Calculated properties

| crystal | symmetry | system | functional | result |
|---|---|---|---|---|
| Cu3Sn | Pmmn | - | PBE | longest Sn–neighbour distance in the first coordination sphere 2.810 Å |
| rock-salt tantalum monocarbide | Fm-3m | ε_biax = -3% in the (001) plane | PBE | average DOS within approximately ±0.2 eV of the Fermi level 0.300 states/eV per atom; mean magnitude of the group velocity on the Fermi surface 9.949 10⁵ m/s; strain energy per atom 59.61 meV atom⁻¹; average in-plane normal stress (+ tensile, − compressive) -30.25 GPa |
| kappa-Co3AlC | Pm-3m | - | SevenNet-0 (machine-learned potential) | ΔHf -0.3 eV per atom |
| ordered In0.25Al0.75N | Cm | -0.5% axial strain in the [001] direction | PBEsol | lattice parameter a 11.77 Å; lattice parameter b 3.211 Å; c-axis length 5.546 Å; ρ 4.503 g/cm³; average distance from each atom to its closest neighbor 1.919 Å; d_min(N–first shell) 1.858 Å |
| TiHfSi | P63/mmc | +2.4% biaxial strain in the (0001) plane | PET-OMAD-S (machine-learned potential) | strain energy per atom 17.00 meV atom⁻¹; average in-plane normal stress (+ tensile, − compressive) 6.698 GPa |
| Rb6ClBr5 | C2/m | +1% biaxial strain in the (100) plane | LDA | calculated min. direct gap 3.709 eV |
| K3Mo2O7Cl | P6_3/mmc | - | PET-OMat-S (machine-learned potential) | C44 8.30 GPa; Poisson's ratio (Voigt–Reuss–Hill average) 0.316; vL (polycrystal) 3.574 km/s; transverse sound velocity vt of the polycrystalline aggregate 1.854 km/s; Debye temperature from elastic constants 229.9 K |
| PbCdSeTe | R3m | - | rVV10 | compression modulus 23 GPa |